First-principles data

* Co8Pt3 (space group C2/m, No. 12), (1 0 0)-oriented surface, 3.9 Å film: DFT-r2SCAN E_surf 2.35 J m-2
* ScIn3Al3N7 (space group Cm): MACE-MPA-0 (machine-learned potential) Debye temperature derived from elastic moduli 478.0 K
* Mg2Zn3S5 (space group Imm2), F substituting for S (next to 3 Mg and 1 Zn), 1 in 15: DFT-PBEsol net μ_spin per cell 0.958 μB, largest single-site spin moment (m_max) 0.127 μB
* NbIr8 (space group I4/mmm, No. 139): DFT-HSE06 average DOS within approximately ±0.4 eV of the Fermi level 0.698 states/eV per atom
* SrLa7 (space group Immm, No. 71), (1 0 0)-oriented surface, 9.2 Å film: vdW-DF2 (remark: doubtful: it includes the strain energy of another functional's geometry) E_surf 0.85 J m-2
* Ag7Cu3 (space group P4mm, No. 99), (1 1 0)-oriented surface, 4.0 Å film: DFT-r2SCAN E_surf 1.14 J m-2
* GeSi5 (space group C2, No. 5), point defect Ge_Si⁰ (site 1 of 6), 48-atom cell: DFT-r2SCAN average outward displacement of the defect's nearest neighbors 0.039 Å, maximum atomic displacement in the host lattice 0.040 Å
* V2Mo13 (space group P-1, No. 2), (0 1 0)-oriented surface, 12.7 Å film: DFT-r2SCAN average nearest-neighbor distance ⟨d_NN⟩ 2.595 Å, distance between the top and bottom atomic planes of the slab 11.14 Å, shortest interatomic contact 2.498 Å
* ordered GaP0.375As0.625 (space group Cm, No. 8), point defect N_P (site 3 of 3), 1 in 6: SevenNet-l3i5 (machine-learned potential) energy of substitution 1.61 eV
* Mg2CdHgTe4 (space group I-4), Sb substituting for Te, 1 in 16: HISS computed maximum gap around the Fermi energy 1.330 eV
* TaCo3 (space group I4/mmm, No. 139): HSE12s computed VBM–CBM gap 0.00 eV
* TiVO4, (010) film, about 8 Å thick ({100} on the underlying tetragonal axes), with S for the outermost O: DFT-r2SCAN computed VBM–CBM gap 0.43 eV
* SrCa3Ge2O8 (space group Amm2): DFT-PBEsol (remark: doubtful: it relaxed to a cell whose proportions differ from the given one's by over 8%) average electron effective mass 0.42 m_0
* CsCrVCl6 (space group P312, No. 149), point defect v_Cl⁰, 27-atom cell, from the pure elements: DFT-PBEsol formation energy 2.92 eV
* ScZrFeSi2 (space group C2/m, No. 12): DFT-HSE06 computed VBM–CBM gap 0.00 eV
* Cu2B2SSe3 (space group C2): DFT-HSE06 computed maximum gap around the Fermi energy 2.359 eV, computed HOMO-LUMO gap 2.359 eV
* Zr3Te2 (space group I4/mmm, No. 139), point defect V_Te⁰, 25-atom cell, Zr-rich: mBEEF (remark: doubtful: it includes the strain energy of another functional's geometry) formation energy 1.15 eV
* InAl4AsSb4 (space group Imm2, No. 44): DFT-PBEsol hole effective mass (harmonic mean over directions) 0.155 m_0
* rhodium metal, point defect Ru_Rh, 1 in 27: DFT (LDA) (remark: doubtful: it includes the strain energy of another functional's geometry) energy of substitution -0.05 eV
* Co5Pt2 (space group C2/m, No. 12), (0 0 1)-oriented surface, 11.4 Å film: PBEsol+DMFT highest long-lived on-site d-electron moment in the paramagnetic (PM) phase 1.619 μB, largest instantaneous d-shell magnetic moment 1.921 μB, mass enhancement factor 3.608
* In4N3As (space group P3m1), (11-20) surface, 7.3 Å film: N12 ionisation energy 4.58 eV
* Hg3ZnTe4 (space group R3m), (11-20) surface, 11.3 Å film: HISS computed direct band gap 1.511 eV
* Ag2GaAl6 (space group C2/m, No. 12), point defect Ne_i⁰, 27-atom cell: DFT-PBEsol average DOS within approximately ±0.4 eV of the Fermi level 0.337 states/eV per atom
* TaMo3Se7Te (space group P1, No. 1), point defect P_Se (site 1 of 7), 1 in 14: rVV10 average DOS within approximately ±0.4 eV of the Fermi level 0.450 states/eV per atom